DFT results

r2SCAN+rVV10 predicts that MgSe (P63/m) has an average vibrational frequency of the magnesium atoms of 248 cm⁻¹ and an average vibrational frequency of the selenium atoms of 130 cm⁻¹.